First-principles data

silicon–germanium containing 25% germanium and 10^19.6 aluminum atoms/cm³, annealed at 300 °C following growth at 900 °C in a hydrogen ambient of 10^−1 bar
functional: HSE (25% exact exchange in Si, 33% in Ge)
acceptor ionisation energy: 0.0328 eV

zinc-doped CuGaSe<sub>2</sub> with a dopant concentration of 10^16 cm⁻³, annealed at 400 °C after growth at 950 °C, an anion share of 1, a copper share of 1 and a hydrogen partial pressure of 10^−2 bar
functional: VASP (PBEsol)
acceptor ionisation energy: 0.0408 eV
supersaturation Δμ: -1.45 eV